crystal, case, method, remark, thermochemical threshold at 0 K [eV]
gas-phase dissociative ionization e⁻ + HfI(NMe2)3 → HfI(NMe2)2⁺ + NMe2 + 2 e⁻, -, B2GP-PLYP-D3(BJ)//ωB97X-D3(BJ), not checked against measurements, 10.22
the gas-phase ion-pair formation e⁻ + InH3(PMe3) → InH2(PMe3)⁺ + H⁻ + e⁻, -, PBE0-D3(BJ)//ωB97X-D3(BJ), not checked against measurements, 7.64
reaction Pt(PF3)3(g) + e⁻ → Pt(PF3)2(g) + PF3⁻(g), -, ωB97M-V//ωB97X-D3(BJ), not checked against measurements, 1.73
gas-phase dissociative electron attachment e⁻ + InH(OMe)2 → InH(OMe)⁻ + OCH3, -, PBE0-D3(BJ)//ωB97X-D3(BJ), not checked against measurements, 1.13
gas-phase dissociative electron attachment e⁻ + GeMe3Et → GeMe3⁻ + C2H5, -, B2GP-PLYP-D3(BJ)//ωB97X-D3(BJ), not checked against measurements, 2.09
the gas-phase dissociative ionization e⁻ + PF2Br → PF2 + Br⁺ + 2 e⁻, -, B2GP-PLYP-D3(BJ)//ωB97X-D3(BJ), not checked against measurements, 14.56
dissociative electron capture by gaseous C2H4 to give C2H3 + H⁻, parent molecule: ethylene, B2GP-PLYP-D3(BJ)//ωB97X-D3(BJ), not checked against measurements, 4.13
gas-phase electron-impact dissociative ionization Ir(OH)3 + e⁻ → OH⁺ + Ir(OH)2 + 2e⁻, -, B2GP-PLYP-D3(BJ)//ωB97X-D3(BJ), not checked against measurements; a ground state's spin is unsure, 16.30
gas-phase dissociative ionization e⁻ + Nb(NtBu)(NEt2) → Nb(NtBu) + NEt2⁺ (rearranged) + 2 e⁻, -, ωB97M-V//ωB97X-D3(BJ), not checked against measurements; a ground state's spin is unsure, 8.40
dissociative electron capture by gaseous PCl2(SH) to give PCl(SH) + Cl⁻, -, CCSD(T)//ωB97X-D3(BJ), not checked against measurements, -0.33
gas-phase electron-impact dissociative ionization Co(CO)2(NO)(N2) + e⁻ → N2⁺ + Co(CO)2(NO) + 2e⁻, -, B2GP-PLYP-D3(BJ)//ωB97X-D3(BJ), not checked against measurements, 16.25
gas-phase dissociative ionization e⁻ + SiH3(NEt2) → SiH2(NEt2) + H⁺ + 2 e⁻, -, ωB97M-V//ωB97X-D3(BJ), not checked against measurements, 17.24